Simulation summary

Q: What does WC give for zinc-blende Si0.5Ge0.5 (+3.6% biaxial strain in the (111) plane)?
A: The volume is 22.7 Å³ per atom.

Task: estimate the HSE06 result for NbY3O7 in Cmcm (remark: doubtful).
Answer: mean electron mass 1.66 electron masses

Task: estimate the HSE06 result for Al2PdV in P4/mmm.
Answer: lowest optical phonon at the zone centre (negative if imaginary) 159.6 cm⁻¹

Q: What does optPBE-vdW give for ZnLi2SiSe2S2 in C2?
A: The mean electron mass is 0.34 electron masses.

Q: What does r2SCAN give for Al2CdSeTe3 in P1?
A: The static permittivity is 9.4.

Task: estimate the MACE-MPA-0 (machine-learned potential) result for ordered Rb0.5K0.5O3 in C2/m (remark: doubtful: it relaxed to a cell whose proportions differ from the given one's by over 8%; without LO-TO splitting).
Answer: top optical phonon 1259 cm⁻¹

Q: What does TASK give for ordered Cs0.25K0.25Rb0.5MgP in I4mm (+2% biaxial strain in the (100) plane)?
A: The theoretical band gap is 3.36 eV.

Q: What does PET-OMat-S (machine-learned potential) give for BiRbTe2 in R-3m (remark: doubtful)?
A: The mean lattice thermal conductivity at 300 K is 1.154 W/(m K), the lattice thermal conductivity across the c axis at 300 K is 1.284 W/(m K), the lattice thermal conductivity along the c axis at 300 K is 0.893 W/(m K) and the mean lattice thermal conductivity at 300 K with a single isotope of each element is 1.158 W/(m K).

Q: What does rVV10 give for Zn2SCl2 in P-3m1?
A: The energy of formation is -1.00 eV per atom.

Q: What does optB88-vdW give for GaAlSTe2 in Cc?
A: The mean electron mass is 0.37 electron masses.

Q: What does LDA give for AlTaC2 in P4/mmm?
A: The volume is 10.2 Å³ per atom.

Q: What does r2SCAN give for Zn2IrMg in I4/mmm?
A: The resistivity times mean free path, ρλ (in the basal plane) is 11.14 10⁻¹⁶ Ω m² and the resistivity times mean free path, ρλ (along c) is 10.43 10⁻¹⁶ Ω m².